DFT results

[HSE06] Gd4C2H2Se [R-3m]: net magnetization = 0.00 Bohr magnetons per atom
[r2SCAN] Cs2VP2 [Ibam] (remark: the magnetic order is undecided): net magnetization = 0.20 Bohr magnetons per atom
[r2SCAN] Sc4Rh7Al6 [Im-3m]: net magnetization = 0.00 Bohr magnetons per atom
[r2SCAN] HfMnGe [P-62m]: net magnetization = 0.94 Bohr magnetons per atom
[PBE] PdTa2S6 [C2/m]: net magnetization = 0.00 Bohr magnetons per atom
[r2SCAN] SrAlSbTe4 [P2/c]: net magnetization = 0.00 Bohr magnetons per atom
[PBE] La5Pt3 [I4/mcm]: net magnetization = 0.00 Bohr magnetons per atom
[PBE] IrIn [P6_3/mmc]: net magnetization = 0.00 Bohr magnetons per atom
[r2SCAN] V2Co21B6 [Fm-3m] (remark: the magnetic order is undecided): net magnetization = 0.86 Bohr magnetons per atom
[r²SCAN+rVV10] TlYZrS6 [C2/m]: net magnetization = 0.00 Bohr magnetons per atom
[HSEsol] NaTlTe2 [I4/mcm]: net magnetization = 0.00 Bohr magnetons per atom
[r²SCAN+U] Mg5Ni4O6(OH)3F3 [P3m1]: net magnetization = 0.00 Bohr magnetons per atom
[r²SCAN+rVV10] Cs4Fe2O5 [P321]: net magnetization = 0.00 Bohr magnetons per atom
[r2SCAN] Cu4Mn3ThO12 [Im-3] (remark: the magnetic order is undecided): net magnetization = 0.00 Bohr magnetons per atom
[PBE0] CoScF6 [R-3]: net magnetization = 0.00 Bohr magnetons per atom
[r2SCAN] Ba3Ag2O5 [Immm]: net magnetization = 0.00 Bohr magnetons per atom
[r²SCAN+U] RbMo2Br4Cl3 [C2]: net magnetization = 0.00 Bohr magnetons per atom
[r2SCAN] LiHfPtZn [F-43m]: net magnetization = 0.20 Bohr magnetons per atom
[r²SCAN+rVV10] SrHgSn [P6_3/mmc]: net magnetization = 0.00 Bohr magnetons per atom
[r2SCAN] NaTa3O8 [I-4]: net magnetization = 0.00 Bohr magnetons per atom
[PBE] MgVO3 [P-1]: net magnetization = 0.20 Bohr magnetons per atom
[r2SCAN] Nb3B4As [P-6m2]: net magnetization = 0.00 Bohr magnetons per atom
[r²SCAN+D4] Bi2HgBr4 [C2/m]: net magnetization = 0.00 Bohr magnetons per atom
[r2SCAN] LuYNi2 [Pmc2_1]: net magnetization = 0.00 Bohr magnetons per atom